{"formula": "trigonal InGaP2", "sg": "#156", "xc": "HSE06", "volume per atom [Å3/atom]": 22.9}
{"formula": "cubic MgCo6GaC2", "sg": "#225", "case": "AFM, alternating (111) planes", "xc": "WC", "magnetization M [μB/atom]": 0.00}
{"formula": "trigonal NbPt3S3Se5", "sg": "#156", "xc": "rVV10", "bulk modulus K [GPa]": 47}
{"formula": "tetragonal HfGeO4", "sg": "#119", "xc": "SevenNet-l3i5+D3(BJ) (machine-learned potential)", "Hill shear modulus [GPa]": 55.01, "E_VRH [GPa]": 149.3, "C11 [GPa]": 297.4, "C12 [GPa]": 91.64, "C13 [GPa]": 136.7, "C33 [GPa]": 245.6}
{"formula": "NpI3", "case": "two-dimensional crystal", "xc": "HISS", "maximum site-projected spin moment [μ_B]": 3.846}
{"formula": "orthorhombic SrFeN2", "sg": "#64", "case": "+2.25% (100) biaxial strain", "xc": "PBEsol+DMFT", "largest local d moment surviving at long times in the paramagnet [μ_B]": 0.675, "max. d-shell μ_inst [μ_B]": 1.984, "mass enhancement factor": 1.689}
{"formula": "Ru", "xc": "LDA", "near-Fermi-level density of states (DOS, window half-width ≈ 0.2 eV) [states/eV per atom]": 0.776, "average electron speed at the Fermi level [10⁵ m/s]": 6.716}
{"formula": "rhombohedral Lu6TaO12", "sg": "#148", "xc": "PBEsol", "volume per atom [Å3/atom]": 12.7}
{"formula": "orthorhombic Co4Pd3Ru", "sg": "#71", "xc": "PBEsol", "remark": "doubtful: the average over energy may be far from the value at the Fermi level itself, and can even change the other way", "near-Fermi-level density of states (DOS, window half-width ≈ 0.2 eV) [states/eV per atom]": 1.239}
{"formula": "YAgSSe", "sg": "P21", "case": "at 8 GPa", "xc": "LAK", "harmonic mean of the directional hole effective masses [m_e]": 0.508}
{"formula": "monoclinic Be2Si2BiAs3", "sg": "#5", "xc": "mTASK", "electron effective mass [m_e]": 0.28}
{"formula": "Hf3PdCoCuAl3", "sg": "P-6", "xc": "PET-OMat-S (machine-learned potential)", "formation enthalpy [eV per atom]": -0.58}